First-principles data

Experiment gives unstrained Ag2S (P21/c) a band gap of 1.1 eV (approximate value). We ran PBE0 on Ag2S (silver(I) sulfide) [Cmcm] (-1.2% biaxial strain in the (100) plane) and found that its calculated E_g (direct) is 2.480 eV.
Measurements on BiFeO3 (perovskite, R3c) find an ordered moment of 3.7 μB (for Fe, neutron diffraction). We ran revPBE on β-bismuth iron oxide and found that its density of states within about 0.4 eV of the Fermi energy is 0.439 states/eV per atom, its degree of spin polarisation around E_F is -38.11 % and its max. atomic spin moment m_s is 3.706 μB.
When InAlPSb [Pmm2] (-1% uniaxial strain along [001]) is calculated with DFT (PBEsol), the strain energy is 0.448 meV/atom and the uniaxial tensile stress (negative in compression) is -0.519 GPa.
We ran DFT (PBEsol) on CdHg2Te3 [Imm2] (-2% biaxial strain in the (010) plane) and found that its cell parameter a is 4.519 Å, its unit-cell parameter b is 14.08 Å, its c lattice constant is 6.368 Å, its D_calc is 7.348 g/cm³, its mean nearest-neighbor separation is 2.795 Å and its d_min(Te–first shell) is 2.789 Å.
When a sheet of VReSe2S2 (-1% uniaxial strain in its plane, at right angles to a shortest lattice vector) is calculated with DFT (r2SCAN) (remark: doubtful), the IP is 5.53 eV.
We ran RPBE on Ca3CTe [Pm-3m] (-1.5% uniaxial strain along [001]) (remark: without LO-TO splitting) and found that its highest phonon wavenumber at q = 0 (without LO–TO splitting) is 352 cm^-1.
When Tl3CoMnO8 [P21/m] is calculated with DFT (r2SCAN), the magnetic moment is 0.01 Bohr magnetons per atom.
We ran DFT (PBE) on NaLiAl2O4 [Pc] and found that its volume per atom is 11.7 Å³ per atom.
We ran PET-OMAD-S (machine-learned potential) on NaBiS2 (sodium bismuth disulfide) [R-3m] and found that its volume per atom is 23.5 Å³ per atom.
When Li2O (dilithium oxide) [Fm-3m] (+2.4% biaxial strain in the (110) plane) is calculated with DFT (PBEsol), the strain energy is 4.594 meV/atom and the average in-plane stress (tensile positive) is 4.266 GPa.
When ZrHfO4 [P21/m] (at 6 GPa) is calculated with DFT (PBEsol), the volume per atom is 10.7 Å³ per atom.
When ScGaGeSiO7 [P1] is calculated with r2SCAN+D3(BJ)-ATM, the m_e* is 0.47 mₑ.
When NbZr2O6 [P-3m1] (+3.6% biaxial strain in the (0001) plane) is calculated with WC, the volume per atom is 10.9 Å³ per atom.
We ran MACE-MPA-0 (machine-learned potential) on SnSiC2 [P-4m2] (+3% biaxial strain in the (110) plane) (remark: without LO-TO splitting) and found that its highest phonon wavenumber at q = 0 (without LO–TO splitting) is 609 cm^-1.
When La2MgIn9 [P-3m1] (-3% biaxial strain in the (0001) plane) is calculated with DFT (PBE), the density of states within about 0.4 eV of the Fermi energy is 0.461 states/eV per atom, the strain energy is 18.05 meV/atom and the average in-plane stress (tensile positive) is -3.849 GPa.
When cubic perovskite PbSnO3 [Pm-3m] is calculated with DFT (r2SCAN) (remark: doubtful), the harmonic mean of the directional hole effective masses is 1.432 mₑ.